Computed values

According to r2SCAN+rVV10, Ba2LaNbO6 (No. 148) has a theoretical energy band gap of 3.67 eV.